Simulation summary

- SrMg6Zn4 [P-6m2]: HISS density of states within about 0.4 eV of the Fermi level 0.324 states/eV per atom
- tetragonal Mn2 Si1 Sn1 Y1 [I4mm], +2% uniaxial deformation along [110]: MVS density of states within about 0.4 eV of the Fermi level 0.585 states/eV per atom, largest spin moment on one atom 3.259 μB
- tetragonal Co1 Ge4 Hf4 Ni3 [I-42m], under biaxial strain of -2% in the (001) plane: PBEsol density of states within about 0.4 eV of the Fermi level 0.584 states/eV per atom, energy relative to the unstrained cell 11.47 meV/atom, mean in-plane stress, positive in tension -6.173 GPa
- trigonal S5 Ta1 Te3 W3 [P3m1]: r2SCAN+D3(BJ) density of states within about 0.4 eV of the Fermi level 0.211 states/eV per atom